At the AM05 level, a rhenium substitutional (Re_{Ag}) in fcc Ag (1 out of 27) (remark: doubtful: it includes the strain energy of another functional's geometry) shows a ΔE_sub of 3.54 eV.
According to DFT (PBEsol), Al₂Ag₂La(1 0 0) (P4/nmm) (film thickness 11.0 Å) has a D(E) averaged from about 0.2 eV below to about 0.2 eV above EF of 0.742 states/eV per atom.
According to DFT (PBEsol), a film with its surfaces parallel to the (010) planes of Co₂FeB (t ≈ 10 Å, outermost Co atoms replaced with Pd) has a total magnetic moment per atom of 0.93 Bohr magnetons per atom.
At the HISS level, the (100) surface of Au2Cu2SnSb (I4mm) (8.3 Å film) (remark: doubtful) shows a D(E) averaged from about 0.2 eV below to about 0.2 eV above EF of 0.277 states/eV per atom.
At the DFT-LDA level, a neutral platinum vacancy (V_{Pt}) in NiPtCoSi₆ (P3m1) (simulation box of 36 atoms) shows a D(E) averaged from about 0.4 eV below to about 0.4 eV above EF of 0.260 states/eV per atom.
At the HSE06 hybrid DFT level, zirconium at the titanium position (Zr_{Ti}) in Mo₂Ti (I4/mmm) (1 out of 9) shows a D(E) averaged from about 0.4 eV below to about 0.4 eV above EF of 0.695 states/eV per atom.
At the r2SCAN meta-GGA level, beryllium at the indium position (Be_{In}) in rhombohedral In₂O₃ (1 out of 12) shows a M_tot per cell of 1 μB and a largest local magnetic moment (spin contribution) of 0.257 μB.
At the DFT-LDA level, a 2D slab of ordered WSe₀.₅Te₁.₅ (P2/m) (2 layers thick) shows a VBM depth below vacuum of 4.75 eV.